Simulation summary

At the r2SCAN level, AlTiSi [P-62m, #189] (in the ScAlSi lattice) shows an average nearest-neighbor distance of 2.575 Å and a mean bond length between the Ti site and its 11 nearest neighbours of 2.929 Å.

At the SOGGA11 level, full-Heusler AlRu2Ta shows a mean atomic volume of 14.7 Å³ per atom.

At the r2SCAN level, Sc3Pd2Mg [P4/mmm] shows a formation energy from the elements of -0.64 eV per atom.

According to PBEsol, Zn3Pb2S2Se3 [R3m, #160] (remark: without LO-TO splitting) has an ω_max(Γ) of 307 1/cm.